the aqueous cleavage of the Si-C bond of SiF3-CH(SiH3)2 (a cluster model of SiC or SiCO) by HF2⁻ (3 further explicit waters, etchant at 1 mol/L, associative path) was studied in ωB97M-V/C-PCM//B3LYP-D4 (remark: this method missed its lab check; the change with temperature is unreliable), where its log10 of the Eyring rate constant per bond (s⁻¹) at 80 °C and 1 M etchant equals -4.0.
the aqueous cleavage of the Ge-O bond of GeCl2(OH)-OGeH3 (a cluster model of GeO2) by OH⁻ (3 further explicit waters, etchant at 1 mol/L, associative path) was studied in PBE0-D3(BJ)/SMD//B3LYP-D4 (remark: this method missed its lab check; the change with temperature is unreliable), where its log10 of the Eyring rate constant per bond (s⁻¹) at 80 °C and 1 M etchant equals 4.4.